Simulation summary

- bixbyite dysprosium oxide, hydrogen substitutional on oxygen: DD-RSH-CAM (remark: a further charge may be stable; this method missed its lab check) highest stable charge state 1 e, q_min (lowest stable charge state) -1 e
- a-InGaZnO (In:Ga:Zn = 3:2:1), O atom (of a hydroxyl; neighbours Ga at 1.88 Å (which has 5 O), In at 2.42 Å (5 O); H at 0.972 Å; 0.97 Å from the defect) at interstitial H (charge -1; as a hydroxyl; nearest metals Ga at 2.4 Å, In at 2.8 Å, In at 2.9 Å, In at 3.1 Å and Ga at 3.1 Å): HSE06 ΔSCF on r2SCAN geometries (remark: a learned potential made the glass; metals trap two of the electrons, and in HSE06 such forms are almost never as stable as charge +1; includes a lasting rearrangement of the glass; without the cell's charged background, about 0.2 eV higher per unit of positive charge) O 1s core-level shift (CLS) from the mean O binding energy in the pristine film 0.98 eV
- unimolecular gas-phase decomposition of Se(SiH3) to Se + SiH3: B2GP-PLYP-D3(BJ)//ωB97X-D3(BJ) (remark: not checked against measurements) 0 K bond dissociation energy 3.12 eV
- gaseous HfCp2Me2⁺, doublet, cation of: bis(cyclopentadienyl)dimethylhafnium: ωB97X-D3(BJ) minimum center–ligand bond length r(Hf–C) 2.232 Å, maximum Hf–C distance (central atom to ligand) 2.579 Å, carbon–hafnium–carbon angle 89 °, minimum C–Hf–Cp angle 102 °, largest C–Hf–cyclopentadienyl angle 108 °, centroid–Hf–centroid angle of the Cp rings 134 °
- *CCHCHC(CH)CHC + *O → *CCHCHC(C)CHC + *OH on Ru(0001): optB88-vdW//rev-vdW-DF2 (remark: not checked against measurements) reaction energy with each species adsorbed separately 0.52 eV
- InGaZnO4 (IGZO) in No. 10, fluorine interstitial, Ga and Zn ordered in rows, charge 0, spin 1/2, about Cs symmetry, nucleus: In with 6 O at 2.16 to 2.25 Å, 5.15 Å from the atom with the most spin: r2SCAN on HSE06 geometries (remark: the isotropic part lacks core polarization) Fermi contact hyperfine parameter a of ¹¹⁵In -8.87 MHz, anisotropic ¹¹⁵In hyperfine interaction constant b (A∥ = a + 2b) 0.13 MHz
- a-AlN, reaction Al-N + H2O → Al-OH + H-N of one molecule with one Al-N bond, before exposure to the molecule, at a single typical 1.87 Å bond, target Al 4-fold coordinated by N, leaving N 3-fold by Al at 110° and 114° to the bond: r2SCAN+rVV10 (remark: a learned potential made the glass) q_Bader(attacked Al) 2.41 e, net atomic charge of the leaving N from Bader analysis -2.34 e
- single gas-phase pair of neutral O and Cd atoms, lowest electronic state found, positive when Cd carries the partial positive charge: scalar-relativistic r2SCAN μ at 1.8 Å separation 5.67 D, μ at 2 Å separation 2.40 D
- gas-phase reaction Rh(tfac)3 → Rh(tfac)2 + tfac, tfac: trifluoroacetylacetonato: ωB97M-V//PBE0-D3(BJ) (remark: not checked against measurements) bond dissociation enthalpy (BDE) at 298 K 285.2 kJ/mol, ΔrG (298 K, 1 bar) 214 kJ/mol, ΔrG (500 K, 1 bar) 164 kJ/mol, ΔrG (700 K, 1 bar) 115 kJ/mol
- H⁻ formation from gaseous GeH(OH)3 by electron-induced ion-pair dissociation, leaving Ge(OH)3⁺: ωB97M-V//ωB97X-D3(BJ) (remark: not checked against measurements) thermodynamic threshold energy at 0 K 10.40 eV
- ZrO2:Al (monoclinic P21/c, Al = 6.25% of cations, compensating V_O = 1.56% of O sites, adjacent cation planes ⊥ polar-phase b filled sequentially with Al), fully relaxed Zr30Al2O63 supercell: DFT-r2SCAN (remark: not checked against measurements) tr(ε∞)/3 4.72
- bare TiN(100), RuO4 adsorbed on a full inhibitor layer of CF3COOH (bound by CF3COOH → C2O2F3* + ½ H2; 5.6 per nm²), less one molecule per cell,, 1.78 nm² cell: r2SCAN+rVV10 shortest adsorbate–surface O–Ti distance (O of the adsorbate, Ti of the surface) 1.78 Å, Δz of the precursor's Ru from the undisturbed layer's top heavy atom, positive above it -1.5 Å, net charge of the adsorbed molecule by Bader charge analysis -1.12 e